DFT results

MACE-MPA-0 (machine-learned potential) predicts that bismuth orthoniobate (C2/c) has a lowest optical phonon frequency at Γ (imaginary shown as negative) of 70.38 1/cm.

DFT (PBEsol) predicts that VCoSb (F-43m) (at 2.5 GPa) has a lowest optical phonon frequency at Γ (imaginary shown as negative) of 228.8 1/cm.

HSE06 hybrid DFT gives YGaH$_6$ (R-3m) ((0001) biaxial strain, ε = +1%) a lowest optical phonon frequency at Γ (imaginary shown as negative) of -573.1 1/cm.

PET-MAD-S 1.6 (machine-learned potential) gives TiIrP (P-62m) a lowest optical phonon frequency at Γ (imaginary shown as negative) of 72.94 1/cm.